Simulation summary

As substituting for Si at the Σ3 (112)[1-10] symmetric tilt grain boundary in diamond-cubic Si, substituting for Si 2.2 Å from the boundary plane, charge 0, one solute atom per 1.45 nm² by r2SCAN (remark: not checked against measurements; a carrier is delocalized, so it depends on the cell's size) → energy of the segregated solute minus that of the solute on a substitutional site in bulk Si -0.09 eV